DFT results

Task: estimate the DFT-r2SCAN result for Ag1 Al3 Ti4 (#139).
Answer: volume 16.2 Å³ per atom

Q: What does r2SCAN+rVV10 give for Cu6 Nb1 Ti1 (#123)?
A: The volume is 12.7 Å³ per atom.